crystal, space group, functional, total magnetic moment per atom [μB per atom]
Fe6BSi2, P-62m, MGGAC, 1.50